{"formula": "YZnGa", "sg": "P6₃mc, no. 186", "case": "Al dopant on a Zn site (Al_Zn), 1 in 8", "xc": "r2SCAN meta-GGA", "density of states within about 0.4 eV of the Fermi level [states/eV per atom]": 0.294}
{"formula": "WMoSSe₃", "sg": "Pmm2, no. 25", "case": "Cl dopant on a S site (Cl_S), 1 in 8", "xc": "PBEsol+SOC", "net spin moment of the cell [μB]": 0.989, "largest spin moment on one atom [μB]": 0.335, "largest orbital moment on one atom, in size [μB]": 0.007}
{"formula": "MgAu₂F₈", "sg": "C2/m, no. 12", "case": "sheet, 2 layers", "xc": "vdW-DF3-opt2", "electron affinity [eV]": 6.39}
{"formula": "Rh2In2Sn", "sg": "P4/mbm", "xc": "GGA-PBEsol", "lowest optical phonon at the zone centre (negative if imaginary) [cm⁻¹]": 70.74}
{"formula": "Mg₄PdAu₂ (0001)", "sg": "R3̄m, no. 166", "case": "21.9 Å film", "xc": "GGA-PBEsol", "surface energy [J/m²]": 0.87}
{"formula": "Na₂HgSe₂ (100)", "sg": "I4/mmm, no. 139", "case": "10.6 Å film", "xc": "TASK", "ionization energy [eV]": 3.94}
{"formula": "YSiO (112̄0)", "sg": "R3̄m, no. 166", "case": "7.5 Å film", "xc": "GGA-PBEsol", "remark": "doubtful: the gap is so narrow that the bands may be crossed or inverted", "calculated band gap [eV]": 0.09}
{"formula": "MnAl5", "sg": "P-62m", "case": "neutral Al vacancy (next to 10 Al and 2 Mn), 36-atom cell", "xc": "r2SCAN meta-GGA", "remark": "doubtful: the moment doesn't fit the electron count, so bands are partly filled on this k-mesh", "net spin moment of the cell [μB]": 1.918, "largest spin moment on one atom [μB]": 2.628}
{"formula": "Au3Ag2In", "sg": "P-6m2", "case": "(11-20) surface, 4.4 Å film", "xc": "HSE06 hybrid DFT", "remark": "doubtful", "density of states within about 0.2 eV of the Fermi level [states/eV per atom]": 0.303}
{"formula": "Au4Cu2Zn3", "case": "(001) film, about 12 Å thick (on the ordered crystal's own axes), with Cd for the outermost Au", "xc": "BEEF-vdW", "calculated band gap [eV]": 0.00}
{"formula": "MgScPtAu (110)", "sg": "F4̄3m, no. 216", "case": "6.9 Å film", "xc": "MS0", "remark": "doubtful: it includes the strain energy of another functional's geometry", "surface energy [J/m²]": 1.27}
{"formula": "Cs2AgCl", "sg": "Cmcm", "case": "(001) surface, 9.8 Å film", "xc": "HISS", "remark": "doubtful: it includes the strain energy of another functional's geometry", "surface energy [J/m²]": 0.16}
{"formula": "MgCd₂Y₄Ag", "sg": "I4mm, no. 107", "xc": "PET-MAD-S 1.6 (machine-learned potential)", "formation energy [eV per atom]": -0.32}
{"formula": "HfAuN", "case": "(010) film, about 10 Å thick (on the ordered crystal's own axes), with Ag for the outermost Au", "xc": "GGA-PBEsol", "remark": "doubtful", "density of states within about 0.2 eV of the Fermi level [states/eV per atom]": 0.360}
{"formula": "Ti₇Nb₃Ga₃Sb₃", "sg": "P6̄2m, no. 189", "case": "neutral Ga-on-Sb antisite (Ga_Sb), 32-atom cell, from the pure elements", "xc": "AM05", "remark": "doubtful: it includes the strain energy of another functional's geometry", "formation energy [eV]": 0.17}
{"formula": "Zn₂Cd₃HgS₄Se₂", "sg": "P1, no. 1", "xc": "mTASK", "electron effective mass [electron masses]": 0.20}
{"formula": "SbTeBr", "sg": "P3m1, no. 156", "case": "As dopant on a Te site (As_Te), 1 in 9", "xc": "r²SCAN+rVV10", "remark": "doubtful: it includes the strain energy of another functional's geometry", "substitution energy [eV]": 0.93}
{"formula": "antiperovskite La₃InO", "sg": "Pm3̄m, no. 221", "case": "neutral La vacancy (V_La), 40-atom cell, from the pure elements", "xc": "vdW-DF2", "remark": "doubtful: it includes the strain energy of another functional's geometry", "formation energy [eV]": 0.66}
{"formula": "InGaAl₃Sb₅", "sg": "Cm, no. 8", "xc": "GGA-PBEsol", "volume [Å³ per atom]": 30.1}
{"formula": "arsenopyrite-type FeAsSe (110)", "case": "11.8 Å film", "xc": "r2SCAN meta-GGA", "remark": "doubtful", "work function [eV]": 4.91}
{"formula": "HfTaSi (001)", "sg": "I4/mmm, no. 139", "case": "21.7 Å film", "xc": "TASK", "work function [eV]": 2.56}
{"formula": "TaWC₂ (112̄0)", "sg": "P6̄m2, no. 187", "case": "4.4 Å film", "xc": "GGA-PBEsol", "surface energy [J/m²]": 3.55}
{"formula": "Cd₃Hg₄STe₆", "sg": "Cm, no. 8", "xc": "GGA-PBEsol", "calculated band gap [eV]": 0.00}
{"formula": "Zr3TaSe8", "case": "neutral Zr vacancy (site 2 of 2) in a sheet, 36-atom cell, from the pure elements", "xc": "r²SCAN+D3(BJ)", "formation energy [eV]": 6.27}
{"formula": "Ba2Cd", "sg": "I4/mmm", "xc": "HSE06 hybrid DFT", "remark": "doubtful: it includes the strain energy of another functional's geometry", "formation energy [eV per atom]": -0.24}
{"formula": "3R-YCuO₂", "case": "Ba dopant on an Y site (Ba_Y), 1 in 7", "xc": "revTPSS", "net spin moment of the cell [μB]": 1, "largest spin moment on one atom [μB]": 0.116}
{"formula": "TaNi₃", "case": "(0001) film, about 13 Å thick, with Cu for the outermost Ni", "xc": "GGA-PBEsol", "work function [eV]": 4.70}
{"formula": "Y₈SbAs₃Te₄", "sg": "R3̄m, no. 166", "case": "neutral Te vacancy (V_Te) (site 1 of 2), 32-atom cell", "xc": "GGA-PBEsol", "density of states within about 0.4 eV of the Fermi level [states/eV per atom]": 0.399}
{"formula": "BaSrZrTiO₆", "sg": "F4̄3m, no. 216", "xc": "PBEsol+U", "remark": "doubtful", "hole mass (harmonic mean over directions) [m_e]": 1.170}
{"formula": "V₃PdCu", "sg": "I4mm, no. 107", "xc": "HSE06 hybrid DFT", "density of states within about 0.2 eV of the Fermi level [states/eV per atom]": 0.542}
{"formula": "Ti₃Ge (001)", "sg": "Cmcm, no. 63", "case": "9.1 Å film", "xc": "HSE06 hybrid DFT", "calculated band gap [eV]": 0.00}
{"formula": "β-HgS", "sg": "F4̄3m, no. 216", "xc": "r2SCAN meta-GGA", "lattice constant a [Å]": 5.929, "experimental value": "a = 5.852 Å (sphalerite, 298 K)"}